DFT results

Formula	Space group	Case	Method	Remark	Result
Ni4Sn2YZn	#166	(11-20)-oriented surface, 4.2 Å thick	r2SCAN+rVV10	-	work function φ 4.36 eV
In4PdZn	#123	(1 0 1)-oriented surface, 7.4 Å thick	r2SCAN+SOC	-	computed electronic band gap 0.00 eV
HISeZr	#160	-	PET-MAD-S 1.6+D3(BJ) (machine-learned potential)	-	bulk elastic modulus 38 GPa
Ru6V5Zn	#65	(0 1 0)-oriented surface, 12.6 Å thick	DFT (LDA)	doubtful: it includes the strain energy of another functional's geometry	surface energy γ 3.27 J m-2
CoIn6	#123	Pb incorporated on the In sublattice (site 2 of 3), 1 out of 24	DFT (LDA)	-	near-Fermi-level density of states (DOS, window half-width ≈ 0.4 eV) 0.637 states/eV per atom
Al3Ga2SnSr5	#187	neutral Ga on the Al site, 33-atom supercell, referenced to the pure elements	DFT-r2SCAN	-	formation energy -0.19 eV
Cu2GeMgTe4	#121	Ag incorporated on the Cu sublattice, 1 out of 10	B3LYP	-	computed width of the largest electronic gap close to E_F 1.286 eV; computed energy gap between occupied and unoccupied states 1.286 eV
AsNb2Ti	#82	(1 0 0)-oriented surface, 10.2 Å thick	DFT-HSE06	-	near-Fermi-level density of states (DOS, window half-width ≈ 0.2 eV) 0.564 states/eV per atom
MnO6Y2Zn	#12	-	DFT-r2SCAN	-	largest local magnetic moment (spin contribution) 2.632 μ_B
Ca5Ga2Pd	#69	-	DFT-r2SCAN	-	near-Fermi-level density of states (DOS, window half-width ≈ 0.4 eV) 0.709 states/eV per atom
potassium dichloroiodate(I)	#15	-	DFT-PBEsol	-	formation energy per atom -1.20 eV/atom
C3Mo4	#160	(11-20)-oriented surface, 6.0 Å thick	DFT-PBEsol	-	work function φ 4.35 eV
MnZn2WO6	R3	neutral F interstitial, 40-atom cell, from the pure elements	MS1	not the ground state; doubtful: it includes the strain energy of another functional's geometry	formation energy -1.12 eV
Cu2PtRh	#160	-	DFT-PBEsol	-	cell volume per atom 13.1 Å³ per atom
rock-salt tin monoselenide	#225	Nb incorporated on the Sn sublattice, doped with 6.25% niobium	SCAN+rVV10	-	cell spin magnetic moment 3 μ_B; largest local magnetic moment (spin contribution) 1.942 μ_B
PtNi2Cu5	I4/mmm	-	BEEF-vdW	doubtful: it includes the strain energy of another functional's geometry	formation energy per atom 0.00 eV/atom
RuTi5	#194	(10-10)-oriented surface, 9.4 Å thick	DFT-PBEsol	-	work function φ 3.88 eV
L12 In3Tm	-	(1 1 1)-oriented surface, 5.3 Å thick	DFT-r2SCAN	doubtful: the cell isn't fully relaxed	work function φ 3.43 eV
O4TiV	#51	-	DFT-PBEsol	-	near-Fermi-level density of states (DOS, window half-width ≈ 0.4 eV) 0.410 states/eV per atom; near-E_F spin polarization 81.15 %; largest local magnetic moment (spin contribution) 0.819 μ_B
Hg3Zn3SeTe5	Pm	Sb substituting for Hg (site 2 of 3), 1 in 6	TASK	-	computed width of the largest electronic gap close to E_F 0.944 eV; computed energy gap between occupied and unoccupied states 0.000 eV
Ag3AuGeSb3	P4/mmm	-	DFT-r2SCAN	doubtful: the cell and its end members may not have kept one structure	excess enthalpy over a mechanical mixture of Pm-3m Au4GeSb3 and Pm-3m Ag4GeSb3 3.837 meV per atom
Cl4MgTl2	#12	-	DFT-PBEsol	-	cell volume per atom 25.9 Å³ per atom
LuO2	#12	(0 1 0)-oriented surface, 3.6 Å thick	DFT-HSE06	-	mean nearest-neighbour distance 1.860 angstrom; distance between the top and bottom atomic planes of the slab 1.968 angstrom; shortest interatomic distance d_min 1.453 angstrom
HfTi2Zn3	P4/mmm	-	DFT-PBEsol	-	formation energy per atom -0.21 eV/atom